Task: estimate the HSE result for a H$_{2}$I$_{3}$O$_{9}$Rb(001) slab (P1, triclinic) (I (out of HI) termination above O (out of IO$_{2}$) and O, from the bulk band edges).
Answer: ionization energy 6.4 eV